First-principles data

compound & space group & case & method & result \\
\hline
Fe5PtNi4 & P4/mmm & - & PET-OMat-S (machine-learned potential) & minimum optical phonon frequency ω$_{min}$ at the Γ point (imaginary modes negative) 57.75 1/cm \\
InSe & - & sheet & LDA & IP 6.15 eV \\
trigonal HfPt$_2$S$_6$ & P$\bar{3}$1m, trigonal & sheet, 2L & r2SCAN+D3(BJ) & conduction band minimum below the vacuum level 4.79 eV \\
Nb2C & P-3m1 & neutral H interstitial, under -1% of biaxial strain in the (0001) plane, 27-atom cell & PBEsol & greatest distance moved by any host atom 0.025 Å \\